Calculated properties

* a-InGaZnO<sub>4</sub> model prepared by cooling at 3 K/ps, Zn atom (bonded to 4 O; 3.35 Å from the defect) at an O vacancy (charge 0; the missing O was bonded to 2 In and 1 Zn; nearest metals In at 1.8 Å, In at 1.9 Å, Zn at 2.0 Å, Ga at 3.0 Å and Zn at 3.4 Å): HSE06 on r2SCAN geometries (remark: such values missed their lab check; a learned potential made the glass) ⁶⁷Zn C_Q 28.7 MHz